formula	space group	theory	colour parameter L*	color coordinate a*	CIE b*	CIELAB chroma C*
Y$_{6}$C$_{2}$NTe$_{3}$	C2/m	r2SCAN	65	-3	10	10